Formula & Case & Functional & Remark & Mixing enthalpy ΔH$_{mix}$ with respect to BiVC$_2$ and PVC$_2$ in the same 2D structure [meV/atom] \\
\hline
Bi2PV3C6 & sheet & DFT-LDA & doubtful: the cell and its end members may not have kept one structure & -74.37 \\